When orthorhombic TeI<sub>3</sub>Cl (Pmn2<sub>1</sub>, #31) is calculated with r²SCAN+rVV10, the ΔH<sub>f</sub> is -0.24 eV atom⁻¹.
When a (110)-oriented tetragonal GaCu<sub>2</sub>BS<sub>4</sub> surface (I-4, #82) (S termination above CuGa and, on the other side, CuBS<sub>2</sub> termination above S) is calculated with DFT (r2SCAN), the mean specific surface energy is 0.48 J m⁻², the onset of empty surface states below the bulk CB edge is 0.81 eV and the mean direction-averaged surface stress (tensile positive) is 0.7 N/m.